Q: What does r2SCAN+rVV10 give for glassy Ge$_{49}$Te$_{32}$Sb$_{19}$ (remark: a learned potential made the glass; this method failed its lab check; its conductivities tend to be low)?
A: The vibrational thermal conductivity at 100 K in the Allen–Feldman model is 0.166 W/(m·K), the vibrational thermal conductivity at 150 K in the Allen–Feldman model is 0.175 W/(m·K), the vibrational thermal conductivity at 200 K in the Allen–Feldman model is 0.179 W/(m·K), the vibrational thermal conductivity at 250 K in the Allen–Feldman model is 0.180 W/(m·K), the vibrational thermal conductivity at 400 K in the Allen–Feldman model is 0.182 W/(m·K) and the vibrational thermal conductivity at 500 K in the Allen–Feldman model is 0.183 W/(m·K).

Task: estimate the r2SCAN+rVV10 result for glassy Ta$_{2}$O$_{5}$–La$_{2}$O$_{3}$–ZnO (70.8 mol% Ta$_{2}$O$_{5}$, 17.9 mol% La$_{2}$O$_{3}$, 11.3 mol% ZnO) (remark: a learned potential made the glass; this method failed its lab check; its conductivities tend to be low).
Answer: vibrational thermal conductivity at 600 K in the Allen–Feldman model 0.772 W/(m·K)

Q: What does r2SCAN+rVV10 give for glassy Se$_{70}$As$_{17}$Sb$_{13}$ (remark: a learned potential made the glass; this method failed its lab check; its conductivities tend to be low)?
A: The vibrational thermal conductivity at 600 K in the Allen–Feldman model is 0.149 W/(m·K).

Task: estimate the r2SCAN+rVV10 result for amorphous Si50Al29Zr21 oxide (remark: a learned potential made the glass; this method failed its lab check; its conductivities tend to be low).
Answer: vibrational thermal conductivity at 100 K in the Allen–Feldman model 0.427 W/(m·K), vibrational thermal conductivity at 150 K in the Allen–Feldman model 0.603 W/(m·K), vibrational thermal conductivity at 200 K in the Allen–Feldman model 0.729 W/(m·K), vibrational thermal conductivity at 250 K in the Allen–Feldman model 0.820 W/(m·K), vibrational thermal conductivity at 400 K in the Allen–Feldman model 0.980 W/(m·K) and vibrational thermal conductivity at 500 K in the Allen–Feldman model 1.04 W/(m·K)